crystal & case & functional & remark & CTL (+1/0) relative to the m-ZrO$_2$ VBM [eV] & ε(+1/0) below the conduction band minimum of monoclinic ZrO$_2$ [eV] & +1/0 CTL referenced to the VBM of amorphous SiO$_2$ [eV] & separation between the amorphous SiO$_2$ conduction-band edge and the +1/0 trap level, E$_C$ − E$_t$ [eV] \\
\hline
O vacancy near the interface of the (001) face of monoclinic ZrO$_2$ on amorphous SiO$_2$ & d = 6.2 Å from interface 2 into a-SiO$_2$, local coordination 2 × Si & HSE06 & one site in one model; a metastable level; includes a wider rearrangement of the stack; this method missed its lab check & 2.26 & 2.95 & 2.87 & 4.61 \\